Calculated properties

ωB97M-V/SMD//B3LYP-D4 gives the aqueous HF plus H3O⁺ etching step breaking the Si-O bond of Si(CH2CH2CF3)(CH3)2-OSiH3 (silylated oxide or low-k film cluster model) (microsolvated by 3 additional H2O, c(preassociated etchant) = 1 mol/L, direct path without an adduct) (remark: this method missed its lab check) a ΔE‡_elec(gas) contribution to ΔG‡ (25 °C) of -19.2 kJ mol⁻¹, a ΔΔG‡_solv (continuum model, 25 °C) of 38.3 kJ mol⁻¹, a zero-point correction to the Gibbs free energy barrier at 25 °C of 6.4 kJ mol⁻¹, a thermal enthalpy correction to ΔG‡ (excluding ZPE) at 25 °C of 1.2 kJ mol⁻¹ and a ΔG‡ − ΔH‡ at 25 °C (entropic term, −TΔS‡) of 55.0 kJ mol⁻¹.

ωB97M-V/SMD//B3LYP-D4 gives Si–O bond cleavage in SiF3-OSn(OH)3 (tin silicate cluster model) by HF in aqueous solution (3 additional explicit H₂O, etchant at 1 mol L⁻¹, associative reaction path) (remark: this method missed its lab check; the metal has fewer neighbors than in many solids, so may react far more easily than its film; the metal may hold too few waters; forms with a further bridge, which can be much lower, were left out) a ΔE‡_elec(gas) contribution to ΔG‡ (25 °C) of 31.4 kJ mol⁻¹, a ΔΔG‡_solv (continuum model, 25 °C) of 0.4 kJ mol⁻¹, a zero-point correction to the Gibbs free energy barrier at 25 °C of -2.6 kJ mol⁻¹, a thermal enthalpy correction to ΔG‡ (excluding ZPE) at 25 °C of 0.2 kJ mol⁻¹ and a ΔG‡ − ΔH‡ at 25 °C (entropic term, −TΔS‡) of -1.8 kJ mol⁻¹.

ωB97M-V/SMD//B3LYP-D4 gives the SiF2-Si bond along an edge of a ten-atom silicon cage with H caps, as on Si(100), under aqueous peracetic acid/HF oxidation (3 extra waters included explicitly, relative to the preassociated etchant at 1 M, multistep oxidation path) (remark: this method missed its lab check) a ΔE‡_elec(gas) contribution to ΔG‡ (25 °C) of -0.1 kJ mol⁻¹, a ΔΔG‡_solv (continuum model, 25 °C) of -2.9 kJ mol⁻¹, a zero-point correction to the Gibbs free energy barrier at 25 °C of 0.5 kJ mol⁻¹, a thermal enthalpy correction to ΔG‡ (excluding ZPE) at 25 °C of -1.1 kJ mol⁻¹ and a ΔG‡ − ΔH‡ at 25 °C (entropic term, −TΔS‡) of 61.3 kJ mol⁻¹.

ωB97M-V/SMD//B3LYP-D4 predicts that the aqueous cleavage of the Si-O bond of SiF-O at a corner of the prism Si6O9, on the edge between its two triangles, whose other corners bear H (a cluster model of SiO2) by water (3 further explicit waters, in pure water, associative path) (remark: this method missed its lab check) has a ΔE‡_elec(gas) contribution to ΔG‡ (25 °C) of 21.2 kJ mol⁻¹, a ΔΔG‡_solv (continuum model, 25 °C) of -9.2 kJ mol⁻¹, a zero-point correction to the Gibbs free energy barrier at 25 °C of -0.2 kJ mol⁻¹, a thermal enthalpy correction to ΔG‡ (excluding ZPE) at 25 °C of -1.6 kJ mol⁻¹ and a ΔG‡ − ΔH‡ at 25 °C (entropic term, −TΔS‡) of 49.8 kJ mol⁻¹.

ωB97M-V/SMD//B3LYP-D4 predicts that the aqueous reaction in which water splits the Si-O bond of the Al-silicate cluster SiF3-OAl(OH)2(H2O) (extra explicit H2O: 3, medium: pure water, mechanism: associative) (remark: this method missed its lab check; the metal has fewer neighbors than in many solids, so may react far more easily than its film; the metal may hold too few waters; forms with a further bridge, which can be much lower, were left out) has a ΔE‡_elec(gas) contribution to ΔG‡ (25 °C) of 52.0 kJ mol⁻¹, a ΔΔG‡_solv (continuum model, 25 °C) of -8.3 kJ mol⁻¹, a zero-point correction to the Gibbs free energy barrier at 25 °C of -4.2 kJ mol⁻¹, a thermal enthalpy correction to ΔG‡ (excluding ZPE) at 25 °C of -2.7 kJ mol⁻¹ and a ΔG‡ − ΔH‡ at 25 °C (entropic term, −TΔS‡) of 4.8 kJ mol⁻¹.

ωB97M-V/SMD//B3LYP-D4 predicts that GeH2(OH)–SiH3 + H3O⁺(aq) (Ge–Si acid hydrolysis, SiGe cluster model) (1 M etchant, +3 explicit H2O, direct reaction, no adduct formed) (remark: this method missed its lab check; probably too high, as the hydronium must stay beside the bond; ωB97M-V's barriers for Ge and SiGe are far above those from measured etch rates) has a ΔE‡_elec(gas) contribution to ΔG‡ (25 °C) of 135.6 kJ mol⁻¹, a ΔΔG‡_solv (continuum model, 25 °C) of 6.9 kJ mol⁻¹, a zero-point correction to the Gibbs free energy barrier at 25 °C of 0.4 kJ mol⁻¹, a thermal enthalpy correction to ΔG‡ (excluding ZPE) at 25 °C of -5.3 kJ mol⁻¹ and a ΔG‡ − ΔH‡ at 25 °C (entropic term, −TΔS‡) of 63.0 kJ mol⁻¹.

ωB97M-V/SMD//B3LYP-D4 predicts that water-mediated scission of the Si-Si σ bond in SiH3-SiH3 in the aqueous phase (silicon cluster model) (neat H₂O, direct path not via an adduct, 2 added explicit H₂O) (remark: this method missed its lab check) has a ΔE‡_elec(gas) contribution to ΔG‡ (25 °C) of 171.5 kJ mol⁻¹, a ΔΔG‡_solv (continuum model, 25 °C) of -67.3 kJ mol⁻¹, a zero-point correction to the Gibbs free energy barrier at 25 °C of 3.1 kJ mol⁻¹, a thermal enthalpy correction to ΔG‡ (excluding ZPE) at 25 °C of -3.3 kJ mol⁻¹ and a ΔG‡ − ΔH‡ at 25 °C (entropic term, −TΔS‡) of 41.7 kJ mol⁻¹.